First-principles data

Compound, Space group, System, Theory, Result
Zr3SeS2H3Cl3, #8, -, rVV10, frequency of the highest optical mode at Γ in the computed cell 1311 1/cm; mixing enthalpy with respect to R3m ZrSHCl and R3m ZrSeHCl 0.498 meV per atom
GaPbIO6, P312, -, MACE-MPA-0 (machine-learned potential), volume per atom 14.6 Å³/atom
HfPdCuIn, #216, biaxially strained by +3% in the (110) plane, SevenNet-l3i5 (machine-learned potential), ΔE vs. the undeformed cell 13.29 meV per atom; average in-plane stress (σ_xx + σ_yy)/2 (tensile > 0) 3.931 GPa
ordered CsK1.5Na0.5H2F, #5, biaxially strained by +1.5% in the (001) plane, r2SCAN, lowest optical-branch frequency at the BZ center (negative for an imaginary mode) -42.81 1/cm; mean high-frequency relative permittivity 2.466; zero-frequency electronic refractive index (directional average) 1.570